Calculated properties

Calculations on gaseous Ir(C5Me5)⁻ (quartet, anion of: (pentamethylcyclopentadienyl)iridium) with r2SCAN-D4//ωB97X-D3(BJ) yield a doublet-state electronic energy with respect to the quartet state of 0.47 eV.
With ωB97M-V//ωB97X-D3(BJ), we obtain for gaseous MoCp(OH)⁺ (quartet, cation of: (cyclopentadienyl)(hydroxo)molybdenum) (remark: the doublet is spin-contaminated, so the true gap may differ much) a doublet-state electronic energy with respect to the quartet state of 0.40 eV.
With B2GP-PLYP-D3(BJ)//ωB97X-D3(BJ), we obtain for gaseous OsF4⁺ (quartet, cation of: osmium tetrafluoride) (remark: a ground state's spin is unsure) a doublet-state electronic energy with respect to the quartet state of 0.06 eV.
With r2SCAN-D4//ωB97X-D3(BJ), we obtain for gaseous Mo(cod)⁺ (quartet, cation of: (1,5-cyclooctadiene)molybdenum) (remark: a ground state's spin is unsure) a doublet-state electronic energy with respect to the quartet state of 0.10 eV.